| Compound | System | Method | Remark | ΔBE(Al 2p3/2) vs. the substrate peak [eV] |
|---|---|---|---|---|
| clean α-Al<sub>2</sub>O<sub>3</sub>(0001) | surface Al atom (bonded to 3 O, and to F of the adsorbate; 0.3 Å above the adsorbate-free surface's top heavy atom; one of 3 alike) beside intact adsorbed TaF5, 0.73 nm⁻² coverage | HSE06 ΔSCF on r2SCAN+rVV10 geometries | its lab check passed, but had no case like this | 0.67 |